crystal  case  method  remark  A_iso(29Si) of the atom with the highest spin population, q = +1 [MHz]
Si vacancy near the interface of SiO2 on Si(001) under 1.5% biaxial tension  2.1 Å into the Si from interface 1, at a site bonded to 4 Si  HSE06  one site in one model; the defect moves or rebonds away from this site; this method missed its lab check  -476.4